Computed values

ZrTiGeSi3 in C2, #5, (100) surface plane, film thickness 6.6 Å
functional: PBE
work function: 4.07 eV

LaAlGe in I41md, #109, (110) surface plane, film thickness 6.2 Å
functional: PBE
work function: 3.46 eV